DFT results

Task: estimate the HSE06 result for a zirconium substitutional on scandium in Al4 La1 Sc1 (F-43m, No. 216) (1-in-4 replacement) (remark: doubtful: it includes the strain energy of another functional's geometry).
Answer: substitution energy 0.0 eV

Task: estimate the r2SCAN result for Pd substituting for Ru in LaRuSi2 (P21/m) (1 in 8).
Answer: substitution energy 0.0 eV